1. chromium(III) selenide (Cr2Se3) in P-31c, (0001) facet: DFT (r2SCAN) surface formation energy 0.6 J m-2
2. K2Ti12O25 in P1, (001) facet: DFT (r2SCAN) surface formation energy 0.7 J m-2
3. HgAlSbTe in R3m, (10-11) facet: r2SCAN+rVV10 surface formation energy 0.6 J m-2
4. Li2SrAg2 in P4/mmm, (110) facet: DFT (r2SCAN) surface formation energy 0.6 J m-2
5. Sr3Pd3Sn in Cmcm, (021) facet: r2SCAN+rVV10 surface formation energy 0.8 J m-2
6. SrHgCl4 in I41/a, (211) facet: DFT (r2SCAN) surface formation energy 0.2 J m-2
7. B2 VFe, (111) facet: DFT (r2SCAN) surface formation energy 2.8 J m-2
8. ordered Mg0.75Cd0.25S in P-43m, (110) facet: r2SCAN+rVV10 surface formation energy 0.7 J m-2
9. MoAlSi in P3212, (11-20) facet: DFT (r2SCAN) surface formation energy 2.3 J m-2
10. YHf3N4 in P63/mmc, (10-16) facet: DFT (r2SCAN) surface formation energy 2.0 J m-2
11. CaBr4 in P-1, (101) surface: DFT (r2SCAN) surface formation energy 0.1 J m-2
12. half-Heusler ScNiBi, (100) facet, treated as non-magnetic: r2SCAN+rVV10 surface formation energy 1.6 J m-2
13. gadolinium oxyorthosilicate (Gd2SiO5) in P21/c, (10-1) facet: DFT (r2SCAN) surface formation energy 0.9 J m-2
14. dihafnium sulfide (Hf2S) in P63/mmc, (10-11) facet: r2SCAN+rVV10 surface formation energy 2.2 J m-2
15. dihafnium silicide (Hf2Si) in I4/mcm, (001) facet: r2SCAN+rVV10 surface formation energy 2.6 J m-2
16. La3IrSn in Pnma, (101) surface: DFT (r2SCAN) surface formation energy 0.8 J m-2
17. ordered Hf0.5Zr0.5O2 in P21, (111) facet: DFT (r2SCAN) surface formation energy 1.4 J m-2
18. Ag3Cu3P2S8 in P1, (01-1) facet: r2SCAN+rVV10 surface formation energy 0.3 J m-2
19. LiCa3Ni in P21/m, (100) facet, treated as non-magnetic: DFT (r2SCAN) surface formation energy 0.5 J m-2
20. MgAg3Sn in P21/m, (010) surface: DFT (r2SCAN) surface formation energy 0.7 J m-2
21. Hf6CN2 in P-31m, (0001) surface: DFT (r2SCAN) surface formation energy 2.1 J m-2
22. Bi3OTe3 in P63/m, (10-12) facet: r2SCAN+rVV10 surface formation energy 0.4 J m-2
23. Cs2Hf3Se6 in C2/m, (10-1) facet: r2SCAN+rVV10 surface formation energy 0.4 J m-2
24. NiIrSi in F-43m, (311) facet, treated as non-magnetic: DFT (r2SCAN) surface formation energy 2.4 J m-2
25. Zr3HgO in Pm-3m, (110) facet: DFT-PBEsol surface formation energy 1.8 J m-2
26. GaAlO3 in Pna21, (112) surface: DFT (r2SCAN) surface formation energy 1.6 J m-2
27. AgZnGaS3 in Cm, (112) facet: r2SCAN+rVV10 surface formation energy 0.6 J m-2
28. La4CoNi in Pmc21, (010) facet, treated as non-magnetic: DFT (r2SCAN) surface formation energy 0.7 J m-2
29. ZnSc2S4 in Fd-3m, (311) facet: DFT (r2SCAN) surface formation energy 0.8 J m-2
30. BaLaFeO4 in I4mm, (001) facet: DFT (r2SCAN) (remark: may be polar) surface formation energy 0.9 J m-2
31. Na3LaO3 in Pm-3m, (210) surface: DFT (r2SCAN) surface formation energy 0.8 J m-2
32. Fe5Co in Cmmm, (100) facet: DFT (r2SCAN) surface formation energy 2.6 J m-2